Task: estimate the r2SCAN+U+rVV10 result for KMnRhCl6 in P312, trigonal.
Answer: nearest neighbours (Rh–Cl) 2.35 Å, nearest neighbours (Mn–Cl) 2.53 Å and nearest neighbours (K–Cl) 3.07 Å